DFT results

| Crystal | Case | Method | Remark | Result |
|---|---|---|---|---|
| SnO$_2$ (P42/mnm) doped on the O site at an atomic ratio Br/(Br+O) of 2.08% (1.1×10²¹ cm⁻³) | periodic array of neutral dopants, at the undoped r2SCAN lattice, site symmetry m, no spin-orbit coupling | TASK on r2SCAN geometries | not checked against measurements; another form is close in energy, and other methods may prefer it | Fermi level position above the CBM (pristine host, same electron density, compensating jellium) 1.215 eV |
| H-doped In$_2$O$_3$ (Ia-3, 4.17% of O sites substituted, 1.9×10²¹ cm⁻³) | periodic charge-neutral doping, pristine r2SCAN lattice constants, SOC not included | r2SCAN meta-GGA | not checked against measurements | E$_F$ − E$_C$ (rigid-band approximation, undoped host at the same electron concentration) 1.691 eV; electronic density of states at E$_F$ from the undoped band structure, rigidly filled with the same number of conduction electrons 2.4e+21 per eV per cm³ |
| beta-Ga$_2$O$_3$ (C2/m) containing 1.6×10²¹ iodine atoms per cubic centimeter in place of 2.78% of its oxygen atoms | periodic array of neutral dopants, site beside 3 Ga (1 of them tetrahedral), at the undoped r2SCAN lattice, no spin-orbit coupling | LAK on r2SCAN geometries | not checked against measurements; forms that distort the whole host were lower | Fermi level position above the CBM (pristine host, same electron density, compensating jellium) 1.343 eV |
| InGaZnO$_4$ in the R3m structure with 11.1% Ge occupancy of the Ga positions (dopant density 1.4×10²¹ cm⁻³) | host crystal with unmixed Ga and Zn layers at its undoped r2SCAN lattice constants, regularly spaced neutral dopants, without spin-orbit effects | HSE06 on r2SCAN geometries | not checked against measurements | E$_F$ − E$_C$ (rigid-band approximation, undoped host at the same electron concentration) 1.329 eV; electronic density of states at E$_F$ from the undoped band structure, rigidly filled with the same number of conduction electrons 2e+21 per eV per cm³ |
| InGaZnO4 (R3m) with Zr on 11.1% of the In sites (1.4×10²¹ cm⁻³) | crystal with Ga and Zn in separate layers, periodic array of neutral dopants, at the undoped r2SCAN lattice, no spin-orbit coupling | LAK on r2SCAN geometries | not checked against measurements | E$_F$ − E$_C$ (rigid-band approximation, undoped host at the same electron concentration) 1.309 eV; electronic density of states at E$_F$ from the undoped band structure, rigidly filled with the same number of conduction electrons 2.1e+21 per eV per cm³ |
| InGaZnO$_4$ in the R3m structure with 25% Sc occupancy of the Zn positions (dopant density 3.1×10²¹ cm⁻³) | host crystal with unmixed Ga and Zn layers at its undoped r2SCAN lattice constants, regularly spaced neutral dopants, without spin-orbit effects | HSE06 on r2SCAN geometries | not checked against measurements | Fermi level position above the CBM (pristine host, same electron density, compensating jellium) 2.116 eV |
| β-Ga2O3 (C2/m) with H on 1.67% of the O sites (9.5×10²⁰ cm⁻³) | periodic array of neutral dopants, site beside 3 Ga (1 of them tetrahedral), at the undoped r2SCAN lattice, site symmetry m, no spin-orbit coupling | HSE06 on r2SCAN geometries | not checked against measurements; another form is close in energy, and other methods may prefer it | Fermi level position above the CBM (pristine host, same electron density, compensating jellium) 1.071 eV |
| GaN:Ge (P63mc, [Ge] = 2.7×10²¹ cm⁻³, 6.25% of Ga sites) | periodic charge-neutral doping, pristine r2SCAN lattice constants, SOC not included | r2SCAN meta-GGA | not checked against measurements | Fermi level position above the CBM (pristine host, same electron density, compensating jellium) 1.897 eV |